Computed values

| formula | functional | interfacial energy [J/m^2] |
|---|---|---|
| AlGaN2(000-1) contacted by LaPd3 | r²SCAN | 1.69 |